DFT results

compound  system  method  remark  average initial-state Pt 4f BE shift due to the defect for the 2 atoms in the lower-valued of 2 groups 2.0 Å from its center [eV]  defect-induced initial-state Pt 4f binding-energy shift for one atom 2.0 Å from the defect center (higher-valued of 2 site types at that distance) [eV]  defect-induced Pt 4f BE shift in the initial-state approximation (one atom, 2.1 Å from the defect center) [eV]  defect-induced Pt 4f BE shift in the initial-state approximation (one atom, 3.1 Å from the defect center) [eV]  average initial-state Pt 4f BE shift due to the defect for the 5 atoms in the lower-valued of 2 groups 3.2 Å from its center [eV]  defect-induced initial-state Pt 4f binding-energy shift for one atom 3.2 Å from the defect center (higher-valued of 2 site types at that distance) [eV]
Pt(111)/a-HfO2/Pt(111)  interstitial O (2.9 Å into the electrode from the electrode's outer plane; nearest its centre are O at 0.0 Å, Pt at 2.0 Å and Pt at 2.0 Å) in a stack  PBEsol on r2SCAN geometries  atoms' shifts narrowly missed their lab check; one small model of the interface; the stack has a lower, rebuilt form; includes a wider rearrangement of the stack  0.33  0.43  0.26  0.02  -0.05  -0.02